Computed values

Compound & System & Functional & Remark & Result \\
\hline
aqueous cleavage of the Si-H bond of Si(OSiH3)3-H (a cluster model of silicon's native oxide) by F⁻ & associative pathway, 3 additional explicit waters, etchant concentration 1 mol/L & PBE0-D3(BJ)/SMD//B3LYP-D4 & this method missed its lab check & Gibbs energy of the reactant complex relative to the separated reactants (25 °C) 47.7 kJ/mol; Gibbs energy of the intermediate relative to the separated reactants (adduct, 25 °C) 36.0 kJ/mol; Gibbs energy of the second transition state relative to the separated reactants (Si-O forms, Si-H breaks and 2 H transfers, 25 °C) 75.5 kJ/mol; Gibbs energy of the product complex relative to the separated reactants (25 °C) -41.4 kJ/mol \\
aqueous-phase scission of the silicon–germanium bond in SiH2F-GeH3 (a molecular model for SiGe) by the HF2⁻ ion & associative pathway, 3 additional explicit waters, etchant concentration 1 mol/L & ωB97M-V/SMD//B3LYP-D4 & this method missed its lab check & Gibbs energy of the reactant complex relative to the separated reactants (25 °C) 23.4 kJ/mol; Gibbs energy of the first intermediate relative to the separated reactants (adduct, 25 °C) 8.6 kJ/mol; Gibbs energy of the second transition state relative to the separated reactants (Si-Ge breaks, 25 °C) 45.1 kJ/mol; Gibbs energy of the second intermediate relative to the separated reactants (with the bond broken and a new group on the center, 25 °C) 36.2 kJ/mol; Gibbs energy of the third transition state relative to the separated reactants (Si-F forms and H transfer, 25 °C) 38.5 kJ/mol; Gibbs energy of the third intermediate relative to the separated reactants (with the bond broken and a new group on the center, 25 °C) 19.9 kJ/mol \\
the aqueous cleavage of the Ge-Ge bond of GeH2(OH)-GeH3 (a cluster model of germanium) by HF & 3 further explicit waters, etchant at 1 mol/L, associative path & r²SCAN-D4/SMD//B3LYP-D4 & this method missed its lab check & Gibbs energy of the reactant complex relative to the separated reactants (25 °C) 13.9 kJ/mol; Gibbs energy of the first transition state relative to the separated reactants (Ge-F forms and 4 H transfers, 25 °C) 53.7 kJ/mol; Gibbs energy of the first intermediate relative to the separated reactants (adduct, 25 °C) 10.7 kJ/mol; Gibbs energy of the second intermediate relative to the separated reactants (with the bond broken and a new group on the center, 25 °C) 132.9 kJ/mol; Gibbs energy of the product complex relative to the separated reactants (25 °C) 5.9 kJ/mol \\
aqueous-phase Ge–Ge cleavage reaction of GeH(GeH3)2-GeH3 (a cluster model for Ge) with HF & reactants plus 3 explicit H2O, etchant conc. 1 M, direct non-adduct route & r²SCAN-D4/SMD//B3LYP-D4 & this method missed its lab check & Gibbs energy of the reactant complex relative to the separated reactants (25 °C) 26.9 kJ/mol; Gibbs energy of the transition state relative to the separated reactants (Ge-F forms, Ge-Ge breaks and 4 H transfers, 25 °C) 161.4 kJ/mol; Gibbs energy of the product complex relative to the separated reactants (25 °C) 50.7 kJ/mol \\
Si-Si bond cleavage in SiH2(OH)-Si(OH)3 (a cluster model of silicon) by F⁻ in aqueous solution & associative pathway, 3 additional explicit waters, etchant concentration 1 mol/L & ωB97M-V/SMD//B3LYP-D4 & this method missed its lab check & Gibbs energy of the reactant complex relative to the separated reactants (25 °C) 8.4 kJ/mol; Gibbs energy of the first intermediate relative to the separated reactants (adduct, 25 °C) 19.1 kJ/mol; Gibbs energy of the second transition state relative to the separated reactants (Si-Si breaks, 25 °C) 67.2 kJ/mol; Gibbs energy of the second intermediate relative to the separated reactants (with the bond broken and a new group on the center, 25 °C) 58.1 kJ/mol; Gibbs energy of the third transition state relative to the separated reactants (2 H transfers, 25 °C) 62.5 kJ/mol; Gibbs energy of the product complex relative to the separated reactants (25 °C) -109.2 kJ/mol \\
the aqueous cleavage of the Si-N bond of Si(OH)2-NH in the ring Si(OH)2NH(SiH2NH) (a cluster model of silicon nitride) by HF with H3O⁺ & 3 further explicit waters, etchant at 1 mol/L, its parts already together, associative path & ωB97M-V/SMD//B3LYP-D4 & this method missed its lab check & Gibbs energy of the reactant complex relative to the separated reactants (25 °C) -9.4 kJ/mol; Gibbs energy of the intermediate relative to the separated reactants (adduct, 25 °C) -75.5 kJ/mol; Gibbs energy of the second transition state relative to the separated reactants (Si-N breaks, 25 °C) -74.0 kJ/mol; Gibbs energy of the product complex relative to the separated reactants (25 °C) -146.9 kJ/mol \\
Si–C bond cleavage in the SiC or SiCO cluster model Si(OH)3-CH2SiH3 by OH⁻ in aqueous solution & associative pathway, 4 additional explicit waters, etchant concentration 1 mol/L & PBE0-D3(BJ)/SMD//B3LYP-D4 & this method missed its lab check & Gibbs energy of the reactant complex relative to the separated reactants (25 °C) -14.4 kJ/mol; Gibbs energy of the first transition state relative to the separated reactants (Si-O forms and H transfer, 25 °C) 54.1 kJ/mol; Gibbs energy of the intermediate relative to the separated reactants (adduct, 25 °C) 34.0 kJ/mol; Gibbs energy of the second transition state relative to the separated reactants (Si-C breaks and H transfer, 25 °C) 93.7 kJ/mol; Gibbs energy of the product complex relative to the separated reactants (25 °C) -79.6 kJ/mol \\
the aqueous cleavage of the Si-Si bond of SiH2(OH)-Si(SiH3)(GeH3)2 (a cluster model of SiGe) by HF & 3 further explicit waters, etchant at 1 mol/L, associative path & ωB97M-V/C-PCM//B3LYP-D4 & this method missed its lab check & Gibbs energy of the reactant complex relative to the separated reactants (25 °C) 28.8 kJ/mol; Gibbs energy of the first transition state relative to the separated reactants (Si-F forms and 2 H transfers, 25 °C) 67.9 kJ/mol; Gibbs energy of the first intermediate relative to the separated reactants (adduct, 25 °C) 59.3 kJ/mol; Gibbs energy of the second transition state relative to the separated reactants (Si-Si breaks, 25 °C) 67.5 kJ/mol; Gibbs energy of the second intermediate relative to the separated reactants (with the bond broken and a new group on the center, 25 °C) 57.4 kJ/mol; Gibbs energy of the product complex relative to the separated reactants (25 °C) -78.1 kJ/mol \\
the aqueous oxidation of the Si-Si bond of SiH2(OH)-SiH2OH (a cluster model of silicon) by H2O2 & 3 further explicit waters, etchant at 1 mol/L, multistep oxidation & ωB97M-V/C-PCM//B3LYP-D4 & this method missed its lab check & Gibbs energy of the reactant complex relative to the separated reactants (25 °C) 16.0 kJ/mol; Gibbs energy of the first intermediate relative to the separated reactants (adduct, 25 °C) 81.0 kJ/mol; Gibbs energy of the second intermediate relative to the separated reactants (adduct, 25 °C) 30.4 kJ/mol; Gibbs energy of the third transition state relative to the separated reactants (2 Si-O bonds form, Si-Si breaks, O-O breaks and 2 H transfers, 25 °C) 87.9 kJ/mol; Gibbs energy of the product complex relative to the separated reactants (25 °C) -568.9 kJ/mol \\
reaction of the F⁻ anion with Ge(SiH3)(OH)2–SiH3 (model compound for SiGe) that cleaves the Ge–Si linkage in water & associative pathway, 2 additional explicit waters, etchant concentration 1 mol/L & r²SCAN-D4/SMD//B3LYP-D4 & this method missed its lab check & Gibbs energy of the reactant complex relative to the separated reactants (25 °C) -0.3 kJ/mol; Gibbs energy of the first transition state relative to the separated reactants (Ge-F forms, 25 °C) 26.6 kJ/mol; Gibbs energy of the first intermediate relative to the separated reactants (adduct, 25 °C) 20.5 kJ/mol; Gibbs energy of the second transition state relative to the separated reactants (Ge-Si breaks, 25 °C) 103.3 kJ/mol; Gibbs energy of the second intermediate relative to the separated reactants (with the bond broken and a new group on the center, 25 °C) 96.2 kJ/mol; Gibbs energy of the third transition state relative to the separated reactants (H transfer, 25 °C) 91.0 kJ/mol \\
H3O⁺-assisted cleavage of the Si–N bond of Si(NH2)2F-NHSiH3 (a Si3N4 model cluster) by H3PO4 in water & microsolvated by 3 additional H2O, c(preassociated etchant) = 1 mol/L, associative path & r²SCAN-D4/SMD//B3LYP-D4 & this method missed its lab check & Gibbs energy of the reactant complex relative to the separated reactants (25 °C) -22.3 kJ/mol; Gibbs energy of the first intermediate relative to the separated reactants (adduct, 25 °C) -51.5 kJ/mol; Gibbs energy of the second transition state relative to the separated reactants (3 H transfers, 25 °C) -56.5 kJ/mol; Gibbs energy of the second intermediate relative to the separated reactants (adduct, 25 °C) -88.2 kJ/mol; Gibbs energy of the third transition state relative to the separated reactants (Si-O forms, 25 °C) -39.3 kJ/mol; Gibbs energy of the third intermediate relative to the separated reactants (adduct, 25 °C) -89.3 kJ/mol \\
the aqueous cleavage of the Si-O bond of Si(OH)3-OH by HF & 3 further explicit waters, etchant at 1 mol/L, associative path & DLPNO-CCSD(T)/CBS//B3LYP-D4 plus ωB97M-V/SMD solvation & this method missed its lab check & Gibbs energy of the reactant complex relative to the separated reactants (25 °C) 21.3 kJ/mol; Gibbs energy of the first transition state relative to the separated reactants (Si-F forms, 25 °C) 72.3 kJ/mol; Gibbs energy of the first intermediate relative to the separated reactants (adduct, 25 °C) 39.9 kJ/mol; Gibbs energy of the second intermediate relative to the separated reactants (adduct, 25 °C) 18.9 kJ/mol; Gibbs energy of the third transition state relative to the separated reactants (Si-O breaks, 25 °C) 23.0 kJ/mol; Gibbs energy of the product complex relative to the separated reactants (25 °C) -8.1 kJ/mol \\
the aqueous cleavage of the In-O bond of [In(OH)3-OSi(OH)3]⁻ (a cluster model of a silicate of In) by H3PO4 & 3 further explicit waters, etchant at 1 mol/L, a path on which the metal first binds the new group & ωB97M-V/C-PCM//B3LYP-D4 & this method missed its lab check; includes the metal's uptake of water; the metal may hold too few waters; forms with a further bridge, which can be much lower, were left out & Gibbs energy of the reactant complex relative to the separated reactants (25 °C) -52.1 kJ/mol; Gibbs energy of the first intermediate relative to the separated reactants (with the bond whole and a new group other than water on the metal, 25 °C) -71.8 kJ/mol; Gibbs energy of the second transition state relative to the separated reactants (H transfer, 25 °C) -55.7 kJ/mol; Gibbs energy of the second intermediate relative to the separated reactants (with the bond whole and a new group other than water on the metal, 25 °C) -61.6 kJ/mol; Gibbs energy of the third transition state relative to the separated reactants (In-O breaks, 25 °C) -32.2 kJ/mol; Gibbs energy of the product complex relative to the separated reactants (25 °C) -39.8 kJ/mol \\
aqueous cleavage of the Si-C bond of Si(OH)3-CH2OH (a cluster model of a low-k film, as made or after a plasma) by HF & associative pathway, 3 additional explicit waters, etchant concentration 1 mol/L & ωB97M-V/SMD//B3LYP-D4 & this method missed its lab check & Gibbs energy of the reactant complex relative to the separated reactants (25 °C) 22.0 kJ/mol; Gibbs energy of the first transition state relative to the separated reactants (Si-F forms and 3 H transfers, 25 °C) 60.3 kJ/mol; Gibbs energy of the intermediate relative to the separated reactants (adduct, 25 °C) 18.2 kJ/mol; Gibbs energy of the second transition state relative to the separated reactants (Si-C breaks and 4 H transfers, 25 °C) 152.7 kJ/mol; Gibbs energy of the product complex relative to the separated reactants (25 °C) -115.8 kJ/mol \\
aqueous cleavage of the Si-O bond of Si(OH)3-OH by HF2⁻ with NH4⁺ & microsolvated by 3 additional H2O, c(preassociated etchant) = 1 mol/L, associative path & PBE0-D3(BJ)/SMD//B3LYP-D4 & this method missed its lab check & Gibbs energy of the reactant complex relative to the separated reactants (25 °C) 6.9 kJ/mol; Gibbs energy of the first transition state relative to the separated reactants (Si-F forms and H transfer, 25 °C) 46.8 kJ/mol; Gibbs energy of the first intermediate relative to the separated reactants (adduct, 25 °C) 35.3 kJ/mol; Gibbs energy of the second intermediate relative to the separated reactants (adduct, 25 °C) 28.3 kJ/mol; Gibbs energy of the third transition state relative to the separated reactants (Si-O breaks, 25 °C) 34.3 kJ/mol; Gibbs energy of the product complex relative to the separated reactants (25 °C) -5.3 kJ/mol \\
the aqueous oxidation of the Si-Si bond of Si(SiH3)2(OH)-SiH3 (a cluster model of silicon) by H2O2 & 2 further explicit waters, etchant at 1 mol/L, multistep oxidation & ωB97M-V/SMD//B3LYP-D4 & this method missed its lab check & Gibbs energy of the reactant complex relative to the separated reactants (25 °C) 17.8 kJ/mol; Gibbs energy of the intermediate relative to the separated reactants (adduct, 25 °C) 92.3 kJ/mol; Gibbs energy of the second transition state relative to the separated reactants (Si-O forms, Si-Si breaks, O-O breaks and H transfer, 25 °C) 108.3 kJ/mol; Gibbs energy of the product complex relative to the separated reactants (25 °C) -505.6 kJ/mol \\
H3O⁺-mediated Si–N hydrolysis in the SiN_x cluster model Si(OH)3-N(SiH3)2 in aqueous acid & associative pathway, 3 additional explicit waters, etchant concentration 1 mol/L & ωB97M-V/SMD//B3LYP-D4 & this method missed its lab check & Gibbs energy of the reactant complex relative to the separated reactants (25 °C) 30.8 kJ/mol; Gibbs energy of the first transition state relative to the separated reactants (Si-O forms, 25 °C) 67.5 kJ/mol; Gibbs energy of the intermediate relative to the separated reactants (adduct, 25 °C) 52.4 kJ/mol; Gibbs energy of the second transition state relative to the separated reactants (Si-N breaks and H transfer, 25 °C) 57.2 kJ/mol; Gibbs energy of the product complex relative to the separated reactants (25 °C) 3.5 kJ/mol \\
cleavage of the Si–Cl bond by water, assisted by NH3, in the Si(SiH3)3–Cl cluster model of halogen-etched silicon in aqueous solution & associative pathway, 3 additional explicit waters, etchant concentration 1 mol/L & ωB97M-V/SMD//B3LYP-D4 & this method missed its lab check & Gibbs energy of the reactant complex relative to the separated reactants (25 °C) 23.1 kJ/mol; Gibbs energy of the intermediate relative to the separated reactants (adduct, 25 °C) 19.9 kJ/mol; Gibbs energy of the product complex relative to the separated reactants (25 °C) -39.7 kJ/mol \\
H3O⁺-assisted hydrolysis of Si(OH)F2–CH3 (a cluster mimicking low-k organosilica) at the Si–C bond in water & associative pathway, 3 additional explicit waters, etchant concentration 1 mol/L & ωB97M-V/C-PCM//B3LYP-D4 & this method missed its lab check; probably too high, as the hydronium must stay beside the bond & Gibbs energy of the reactant complex relative to the separated reactants (25 °C) 37.2 kJ/mol; Gibbs energy of the intermediate relative to the separated reactants (adduct, 25 °C) 72.3 kJ/mol; Gibbs energy of the second transition state relative to the separated reactants (Si-C breaks and 3 H transfers, 25 °C) 197.3 kJ/mol; Gibbs energy of the product complex relative to the separated reactants (25 °C) -30.8 kJ/mol \\
the aqueous cleavage of the Ge-Sn bond of GeH2(OH)-SnH3 (a cluster model of GeSn) by OH⁻ & 3 further explicit waters, etchant at 1 mol/L, direct path with no adduct & PBE0-D3(BJ)/SMD//B3LYP-D4 & this method missed its lab check & Gibbs energy of the reactant complex relative to the separated reactants (25 °C) 11.8 kJ/mol; Gibbs energy of the first transition state relative to the separated reactants (Ge-O forms, Ge-Sn breaks and H transfer, 25 °C) 76.8 kJ/mol; Gibbs energy of the intermediate relative to the separated reactants (with the bond broken and a new group on the center, 25 °C) 23.2 kJ/mol; Gibbs energy of the second transition state relative to the separated reactants (H transfer, 25 °C) 73.3 kJ/mol; Gibbs energy of the product complex relative to the separated reactants (25 °C) 27.9 kJ/mol \\
acid hydrolysis of the In–As bond in the InAs cluster model InCl2(H2O)-AsH2 by aqueous H3O⁺ & hydrolysis in 1 M etchant with 3 extra explicit solvent waters & LC-ωPBE-D3(BJ)/SMD//B3LYP-D4 & this method missed its lab check; includes the metal's uptake of water; the metal may hold too few waters & Gibbs energy of the reactant complex relative to the separated reactants (25 °C) 30.2 kJ/mol; Gibbs energy of the first transition state relative to the separated reactants (H transfer, 25 °C) 60.6 kJ/mol; Gibbs energy of the intermediate relative to the separated reactants (with the bond whole and no new group other than water on the metal, 25 °C) 4.9 kJ/mol; Gibbs energy of the product complex relative to the separated reactants (25 °C) 12.7 kJ/mol \\
aqueous V-O scission with the HF/H3O⁺ pair as the etchant (VO(OH)2-OVO(OH)2 cluster for V2O5) & via initial addition of the incoming ligand to the metal, 1 M etchant as a preformed complex, 3 added explicit waters & LC-ωPBE-D3(BJ)/SMD//B3LYP-D4 & this method missed its lab check; includes the metal's uptake of water; the metal may hold too few waters; forms with a further bridge, which can be much lower, were left out & Gibbs energy of the reactant complex relative to the separated reactants (25 °C) 27.3 kJ/mol; Gibbs energy of the first transition state relative to the separated reactants (V-F forms and H transfer, 25 °C) 46.0 kJ/mol; Gibbs energy of the first intermediate relative to the separated reactants (with the bond whole and a new group other than water on the metal, 25 °C) 11.7 kJ/mol; Gibbs energy of the second transition state relative to the separated reactants (H transfer, 25 °C) 31.8 kJ/mol; Gibbs energy of the second intermediate relative to the separated reactants (with the bond whole and a new group other than water on the metal, 25 °C) 31.5 kJ/mol; Gibbs energy of the third transition state relative to the separated reactants (V-O breaks, 25 °C) 43.9 kJ/mol \\
oxidation of the silicon model compound Si(SiH3)3–H at the Si–H bond with HO2⁻ in water & multistep oxidation in 1 M etchant with 3 extra explicit solvent waters & DLPNO-CCSD(T)/CBS//B3LYP-D4 plus ωB97M-V/SMD solvation & this method missed its lab check & Gibbs energy of the reactant complex relative to the separated reactants (25 °C) 26.0 kJ/mol; Gibbs energy of the first transition state relative to the separated reactants (Si-O forms, 25 °C) 40.5 kJ/mol; Gibbs energy of the intermediate relative to the separated reactants (adduct, 25 °C) 31.0 kJ/mol; Gibbs energy of the second transition state relative to the separated reactants (H-O forms, Si-H breaks, O-O breaks and H transfer, 25 °C) 77.6 kJ/mol; Gibbs energy of the product complex relative to the separated reactants (25 °C) -417.6 kJ/mol \\
aqueous-phase oxidation of SiF3-H at the Si-H bond by the HO2⁻ anion & multistep oxidation in 1 M etchant with 3 extra explicit solvent waters & r²SCAN-D4/SMD//B3LYP-D4 & this method missed its lab check & Gibbs energy of the reactant complex relative to the separated reactants (25 °C) 15.6 kJ/mol; Gibbs energy of the intermediate relative to the separated reactants (adduct, 25 °C) -61.5 kJ/mol; Gibbs energy of the second transition state relative to the separated reactants (H-O forms, Si-H breaks and O-O breaks, 25 °C) -40.1 kJ/mol; Gibbs energy of the product complex relative to the separated reactants (25 °C) -511.9 kJ/mol \\
the aqueous oxidation of the Ge-Ge bond of GeH(GeH3)(OH)-GeH3 (a cluster model of germanium) by HO2⁻ & 3 further explicit waters, etchant at 1 mol/L, one-step oxidation & ωB97M-V/SMD//B3LYP-D4 & this method missed its lab check & Gibbs energy of the reactant complex relative to the separated reactants (25 °C) 15.4 kJ/mol; Gibbs energy of the transition state relative to the separated reactants (2 Ge-O bonds form, Ge-Ge breaks, O-O breaks and H transfer, 25 °C) 82.4 kJ/mol; Gibbs energy of the product complex relative to the separated reactants (25 °C) -348.3 kJ/mol \\
the aqueous cleavage of the Si-Si bond of SiH2F-SiH3 (a cluster model of silicon) by F⁻ & 3 further explicit waters, etchant at 1 mol/L, associative path & r²SCAN-D4/SMD//B3LYP-D4 & this method missed its lab check & Gibbs energy of the reactant complex relative to the separated reactants (25 °C) 23.7 kJ/mol; Gibbs energy of the first intermediate relative to the separated reactants (adduct, 25 °C) 0.1 kJ/mol; Gibbs energy of the second transition state relative to the separated reactants (Si-Si breaks, 25 °C) 58.6 kJ/mol; Gibbs energy of the second intermediate relative to the separated reactants (with the bond broken and a new group on the center, 25 °C) 53.0 kJ/mol; Gibbs energy of the third intermediate relative to the separated reactants (with the bond broken and a new group on the center, 25 °C) 44.8 kJ/mol; Gibbs energy of the fourth transition state relative to the separated reactants (2 H transfers, 25 °C) 39.6 kJ/mol \\
aqueous-phase scission of the yttrium–oxygen bond in YCl2(H2O)-OY(OH)2(H2O) (a molecular model for Y2O3) by the OH⁻ ion & hydrolysis in 1 M etchant with 3 extra explicit solvent waters & LC-ωPBE-D3(BJ)/SMD//B3LYP-D4 & this method missed its lab check; includes the metal's uptake of water; the metal may hold too few waters; forms with a further bridge, which can be much lower, were left out & Gibbs energy of the reactant complex relative to the separated reactants (25 °C) -81.3 kJ/mol; Gibbs energy of the product complex relative to the separated reactants (25 °C) -30.8 kJ/mol \\
aqueous reaction in which water splits the P-O bond of PO(OH)2-OSi(OH)3 (a molecular model of phosphosilicate glass) & associative mechanism, in pure water, 3 extra water molecules treated explicitly & LC-ωPBE-D3(BJ)/SMD//B3LYP-D4 & this method missed its lab check & Gibbs energy of the reactant complex relative to the separated reactants (25 °C) -24.5 kJ/mol; Gibbs energy of the first transition state relative to the separated reactants (P-O forms and H transfer, 25 °C) 110.4 kJ/mol; Gibbs energy of the first intermediate relative to the separated reactants (adduct, 25 °C) 105.9 kJ/mol; Gibbs energy of the second intermediate relative to the separated reactants (adduct, 25 °C) 73.3 kJ/mol; Gibbs energy of the third transition state relative to the separated reactants (P-O breaks and H transfer, 25 °C) 107.4 kJ/mol; Gibbs energy of the product complex relative to the separated reactants (25 °C) -1.3 kJ/mol \\
attack of two HF molecules in water that cleaves the Si–O bond of Si(OSiH3)2(OH)-OSiH3 (a molecular model of SiO2) & microsolvated by 3 additional H2O, c(preassociated etchant) = 1 mol/L, associative path & ωB97M-V/C-PCM//B3LYP-D4 & this method missed its lab check & Gibbs energy of the reactant complex relative to the separated reactants (25 °C) 37.0 kJ/mol; Gibbs energy of the first transition state relative to the separated reactants (Si-F forms, 25 °C) 72.2 kJ/mol; Gibbs energy of the first intermediate relative to the separated reactants (adduct, 25 °C) 63.0 kJ/mol; Gibbs energy of the second intermediate relative to the separated reactants (adduct, 25 °C) 51.9 kJ/mol; Gibbs energy of the product complex relative to the separated reactants (25 °C) 26.0 kJ/mol \\
the aqueous cleavage of the Si-N bond of Si(OH)3-N(CH3)2 (a cluster model of SiCN) by F⁻ & 3 further explicit waters, etchant at 1 mol/L, associative path & ωB97M-V/C-PCM//B3LYP-D4 & this method missed its lab check & Gibbs energy of the reactant complex relative to the separated reactants (25 °C) 20.0 kJ/mol; Gibbs energy of the first transition state relative to the separated reactants (Si-F forms, 25 °C) 51.8 kJ/mol; Gibbs energy of the intermediate relative to the separated reactants (adduct, 25 °C) 4.2 kJ/mol; Gibbs energy of the second transition state relative to the separated reactants (Si-N breaks, 25 °C) 7.5 kJ/mol; Gibbs energy of the product complex relative to the separated reactants (25 °C) -8.5 kJ/mol \\
aqueous cleavage of the Ge-O bond of Ge(OH)3-OSiH3 (a cluster model of SiGe's oxide) by NH2OH (by its O) & associative pathway, 3 additional explicit waters, etchant concentration 1 mol/L & r²SCAN-D4/SMD//B3LYP-D4 & this method missed its lab check & Gibbs energy of the reactant complex relative to the separated reactants (25 °C) 10.5 kJ/mol; Gibbs energy of the first transition state relative to the separated reactants (Ge-O forms, 25 °C) 30.0 kJ/mol; Gibbs energy of the intermediate relative to the separated reactants (adduct, 25 °C) 1.8 kJ/mol; Gibbs energy of the second transition state relative to the separated reactants (Ge-O breaks and H transfer, 25 °C) 48.5 kJ/mol; Gibbs energy of the product complex relative to the separated reactants (25 °C) 16.5 kJ/mol \\
H3PO4-mediated Si–N bond cleavage in the Si(NHSiH3)(NH2)2-NHSiH3 cluster model of SiN_x in water & associative pathway, 3 additional explicit waters, etchant concentration 1 mol/L & ωB97M-V/SMD//B3LYP-D4 & this method missed its lab check & Gibbs energy of the reactant complex relative to the separated reactants (25 °C) -4.9 kJ/mol; Gibbs energy of the first transition state relative to the separated reactants (Si-O forms, 25 °C) 11.7 kJ/mol; Gibbs energy of the first intermediate relative to the separated reactants (adduct, 25 °C) -28.5 kJ/mol; Gibbs energy of the second transition state relative to the separated reactants (2 H transfers, 25 °C) -2.4 kJ/mol; Gibbs energy of the second intermediate relative to the separated reactants (adduct, 25 °C) -33.3 kJ/mol; Gibbs energy of the third transition state relative to the separated reactants (Si-N breaks, 25 °C) -20.2 kJ/mol \\